At the DFT (r2SCAN) level, the layered LiRhO₂(0001) surface (a half layer of Li termination above O) shows a surface energy γ of 0.9 J m-2.
At the DFT (r2SCAN) level, the Ga₂GeSe(001) surface [#122] (a half layer of Ga termination above GeSe) shows a surface energy γ of 0.8 J m-2.
According to r2SCAN+U, the CsFe₃(SeO₃)₂F₆(0001) surface [#164] (a half layer of Cs termination above 3 O) has a surface energy γ of 0.2 J m-2.
At the DFT (r2SCAN) level, the CuV₃O₈(001) surface [#2] (a half layer of Cu termination above O) shows a surface energy γ of 0.6 J m-2.
At the r2SCAN+rVV10 level, the (0001) surface of Ge2O3 [R-3] (ending in Ge over 3 O) shows a surface energy γ of 0.1 J m-2.
According to DFT (r2SCAN), the La₃CuSnS₇(112̄0) surface [#173] (La termination above La and 2 S) has a surface energy γ of 0.9 J m-2.
According to r2SCAN+rVV10, the Ba₇B₄S₁₃(110) surface [#15] (a half layer of Ba₂S₂ termination above S) has a surface energy γ of 0.7 J m-2.
At the r2SCAN+rVV10 level, the (100) surface of Sr5Cd2Sb5F [Cmcm] (ending in Sr5Cd2Sb5F over Sr5Cd2Sb5F) shows a surface energy γ of 0.9 J m-2.
According to DFT (r2SCAN), the (001) facet of ruthenium monosilicide (RuSi) [#12] (Si termination above Ru) has a surface energy γ of 1.8 J m-2.
At the DFT (r2SCAN) level, the ZnTaO₃(010) surface [#2] (Ta termination above a half layer of O and Zn) shows a surface energy γ of 0.8 J m-2.
At the DFT (r2SCAN) level, the corundum-type indium(III) oxide(0001) surface (In termination above 3 O) shows a surface energy γ of 1.4 J m-2.
At the DFT (r2SCAN) level, the GdAuSn(101̄0) surface [#186] (AuSn termination above 2 Gd) shows a surface energy γ of 1.3 J m-2.
According to r2SCAN+rVV10, the Na₄CdP₂(101̄4) surface [#166] (Na (out of NaP) termination above P (out of NaP) and Na) has a surface energy γ of 0.4 J m-2.
According to DFT (r2SCAN), the YIrSi₂(103) surface [#71] (YSi₂ termination above 2 Si) has a surface energy γ of 1.4 J m-2.
At the DFT (r2SCAN) level, the (101̄0) facet of rhodium monoboride (RhB) [#194] (Rh termination above 2 B) shows a surface energy γ of 2.6 J m-2.
At the DFT (r2SCAN) level, the DyZn₂(101) surface [#74] (2 Zn termination above Dy) shows a surface energy γ of 1.5 J m-2.
At the DFT (r2SCAN) level, the Sr₁₀Al₄Si₆O(100) surface [#71] (Sr₁₀Al₄Si₆O termination above Sr₁₀Al₄Si₆O) shows a surface energy γ of 0.9 J m-2.
At the DFT (r2SCAN) level, the (001) facet of cesium yttrium pyrophosphate (CsYP₂O₇) [#14] (O termination above O and Cs) shows a surface energy γ of 0.6 J m-2.
At the DFT (r2SCAN) level, the (100) surface of Ba3Sc2O5F2 [I4/mmm] (ending in Ba3Sc2O5F2 over Ba3Sc2O5F2) shows a surface energy γ of 0.9 J m-2.
According to DFT (r2SCAN), the PdSn₃(100) surface [#64] (2 Sn termination above Pd) has a surface energy γ of 0.4 J m-2.
According to DFT (r2SCAN), the FeNiAl₂(001) surface [#123] (a half layer of Al termination above FeNi) has a surface energy γ of 2.5 J m-2.
At the DFT (r2SCAN) level, the 1T-lithium titanium disulfide(101̄2) surface (S termination above LiTi) shows a surface energy γ of 0.5 J m-2.
At the DFT (r2SCAN) level, the Ho₃GaS₆(010) surface [#36] (2 S termination above S) shows a surface energy γ of 1.0 J m-2.
According to DFT (r2SCAN), the (0001) facet of KAs₄O₆(N₃) [#191] (a half layer of K termination above 3 O) has a surface energy γ of 0.2 J m-2.
At the DFT (r2SCAN) level, the (110) surface of Ba2DyNbO6 [Fm-3m] (ending in 2 O over Ba2DyNbO2) shows a surface energy γ of 1.4 J m-2.
According to DFT (r2SCAN), the LaPtAl(001) surface [#62] (La termination above Pt) has a surface energy γ of 1.3 J m-2.
According to r2SCAN+U, the (001) surface of AgFe(SO4)2 [C2/m] (ending in half a plane of Ag over O) has a surface energy γ of 0.3 J m-2.
At the DFT (r2SCAN) level, the (011) surface of Zn2SiO4 [Pbca] (ending in SiO over O) shows a surface energy γ of 1.0 J m-2.
According to DFT (r2SCAN), the Tl₂AlF₅(100) surface [#63] (a half layer of Tl termination above F) has a surface energy γ of 0.2 J m-2.
According to r2SCAN+U, the (010) surface of Y2MnCrO6 [P21/c] (ending in 2 O over Y, pattern: 2 of 2 that end so) has a surface energy γ of 1.4 J m-2.
According to DFT (r2SCAN), the (001) surface of NbPt2 [Immm] (ending in Pt over Nb) has a surface energy γ of 2.4 J m-2.
At the r2SCAN+rVV10 level, the (010) surface of Y2Se3 [Fddd] (ending in Y2Se3 over Y2Se3) shows a surface energy γ of 0.6 J m-2.